Simulation summary

Cmcm NbB(010) on P42/mmc PtS(101) was studied in r2SCAN+rVV10, where its shortest distance across equals 2.45 Å and its interface dipole equals -1.07 eV. La2Sb on GaSb(001) was studied in DFT-r2SCAN, where its interface energy equals -0.91 J/m². the NaNbO3/K0.5Ag0.5TaO3 heterojunction on a (001) SrTiO3 substrate was studied in a dielectric-dependent hybrid with spin–orbit coupling (remark: this method failed a lab check: barrier for electrons), where its electron barrier from the first layer into the second equals 0.406 eV. the AlP/Al0.5Ga0.5As0.25P0.75 heterojunction on a (001) GaP substrate was studied in HSE06 with spin–orbit coupling, where its electron barrier from the first layer into the second equals 0.304 eV, its hole barrier from the first layer into the second equals -0.525 eV, its computed first layer's gap equals 2.204 eV and its computed second layer's gap equals 1.983 eV. Pnma Sb2Se3(100) on Fm-3m LaP(100) was studied in r2SCAN+rVV10 with HSE06 band edges, where its valence offset (film less substrate) equals -1.06 eV and its conduction offset (film less substrate) equals 0.21 eV. Fm-3m Rh2P(110) on Pm-3m ScRh3(110) was studied in r2SCAN+rVV10, where its work of separation equals 4.18 J/m², its shortest distance across equals 2.29 Å and its contact potential equals 0.43 eV. Within DFT-r2SCAN, AlGaN2(10-10) with a CuAl2 overlayer is found to have an interface energy of 0.60 J/m². ThN(100) [Fm-3m] grown on CdSe(11-20) [P6_3mc] was studied in r2SCAN+rVV10 (remark: this method failed a lab check: work of separation), where its work of separation equals 1.36 J/m². InGaSb2(001) [P-4m2] [zincblende (100)]/GaSb(100) [F-43m], fit 2 was studied in r2SCAN+rVV10 (remark: not checked against measurements), where its valence offset (film less substrate) equals 0.06 eV and its conduction offset (film less substrate) equals -0.38 eV. the Zn0.8125Cd0.1875S0.875Te0.125/Cd0.125Mg0.875S0.9375Se0.0625 heterojunction on a (001) GaAs substrate was studied in HSE06 with spin–orbit coupling, where its electron barrier from the first layer into the second equals 0.400 eV, its hole barrier from the first layer into the second equals 1.304 eV, its computed first layer's gap equals 2.250 eV and its computed second layer's gap equals 3.954 eV. Within DFT-r2SCAN, the crystalline NbZrN2–Al2O3 interface, with 4.5 O/nm² at the interface (remark: a learned potential made the glass; this method failed its lab check) is found to have an effective work function of 4.905 eV. the AlAs0.9375Sb0.0625/In0.125Ga0.875As heterojunction on a (001) In0.125Ga0.875As substrate was studied in HSE06 with spin–orbit coupling, where its electron barrier from the first layer into the second equals -0.347 eV, its hole barrier from the first layer into the second equals -0.446 eV, its computed first layer's gap equals 1.844 eV and its computed second layer's gap equals 1.051 eV. Pt5Se4(001) [P2_1/c] grown on CaF2(110) [Fm-3m] was studied in r2SCAN+rVV10, where its shortest distance across equals 2.59 Å and its interface dipole equals 0.97 eV. Within r2SCAN+rVV10, AgLaOS(001) [P4/nmm] grown on InGaN2(100) [Pmc2_1] [wurtzite (11-20)] is found to have a work of separation of 2.20 J/m², a shortest distance across of 2.16 Å and an interface dipole of -0.19 eV. Ga2AsP(110) with a HfAl3 overlayer was studied in r2SCAN with HSE06 band edges (remark: this method failed its lab check), where its electron barrier equals 0.89 eV and its hole barrier equals 0.92 eV. AlInAs2(100) [P-4m2] [zincblende (110)]/Rh2S3(100) [Pbcn] was studied in r2SCAN+rVV10 with HSE06 band edges, where its valence offset (film less substrate) equals -0.06 eV and its conduction offset (film less substrate) equals 0.19 eV.